Calculated properties

crystal, system, functional, remark, result
pristine Rh(111), "Cl atom (in Cl2MoO; bonded to Mo, and to Rh of the surface) of reacted MoOCl4 (split into Cl2MoO (on Rh) and 2 × Cl (on Rh)), coverage 1.01 per nm²", r2SCAN+rVV10, other products may be lower, bonded Cl–Mo distance 2.35 Å; interatomic distance of the Cl-Rh bond (adsorbate to substrate) 2.44 Å; vertical distance above the highest heavy atom of the adsorbate-free surface 2.5 Å
F-terminated m-HfO2(-111) (18.3 F nm⁻²), "Cl atom (bonded to Mo; one of 4 alike) of intact adsorbed MoOCl4, coverage 0.76 per nm²", r2SCAN+rVV10, "the surface is metastable, as it has a lower form", bonded Cl–Mo distance 2.30 Å; vertical distance above the highest heavy atom of the adsorbate-free surface 1.9 Å
AlN(0001) with 3/4 ML of F (1 ML = one per top-layer Al atom), "Cl atom (bonded to Mo; one of 2 alike) of intact adsorbed MoO2Cl2, coverage 1.00 per nm²", r2SCAN+rVV10, the slab has an unscreened polarization field; a bond of the surface opens, bonded Cl–Mo distance 2.22 Å; vertical distance above the highest heavy atom of the adsorbate-free surface 2.6 Å